{"formula": "tetragonal MgHg₂Te₃", "sg": "I-4m2", "case": "ε_[110] = -2.4%, uniaxial", "xc": "PBEsol", "a [Å]": 4.577, "c-axis length [Å]": 19.50, "mass per unit volume [g/cc]": 6.572, "mean distance to the closest neighbouring atom [Å]": 2.800, "distance from magnesium to the closest atom in its first coordination shell [Å]": 2.785, "maximum first-shell bond length around magnesium [Å]": 2.785}
{"formula": "Sr2HfRuO6", "sg": "P4/mmm", "xc": "PBEsol", "DOS near E_F (about ±0.2 eV) [states/eV per atom]": 0.403, "spin polarisation in the vicinity of the Fermi level [%]": 2.46, "maximum local spin moment [μB]": 0.742}
{"formula": "monoclinic CoNiAl₂", "sg": "P2₁", "case": "at p = 6 GPa", "xc": "PET-OMat-S (machine-learned potential)", "mean atomic volume [Å³ per atom]": 11.8}
{"formula": "tetragonal SnF₂", "sg": "P4₂/mnm", "xc": "SevenNet-l3i5 (machine-learned potential)", "heat of formation [eV/atom]": -2.24, "lab value": "SnF2 (monoclinic, C2/c): formation enthalpy -649 kJ/mol"}